Task: estimate the r2SCAN ΔSCF result for an O atom (neighbours Zn at 1.83 Å (which has 3 O), Ga at 1.88 Å (4 O), In at 2.08 Å (4 O); 3.21 Å from the defect) at an O vacancy (charge +2; the missing O was bonded to 2 In and 1 Zn; nearest metals Zn at 2.4 Å, Zn at 2.8 Å, In at 2.9 Å, Ga at 3.9 Å and Zn at 4.0 Å) in low-density a-InGaZnO4 (ρ = 4.75 g/cm³) (remark: not checked against measurements; a learned potential made the glass; includes a lasting rearrangement of the glass; without the cell's charged background, about 0.2 eV higher per unit of positive charge).
Answer: core-level O 1s binding-energy shift (relative to its element's mean in the defect-free film) 0.52 eV

Q: What does PBEsol ΔSCF on r2SCAN geometries give for an oxygen interstitial paired with tin at the silicon position in α-quartz silica (charge 0, atom: O with 1 O at 1.52 Å and 1 Sn at 1.97 Å, part of the defect) (remark: such values missed their lab check; less sure, as charge may have moved towards the hole)?
A: The core-level O 1s binding-energy shift (relative to the perfect crystal) is 0.41 eV.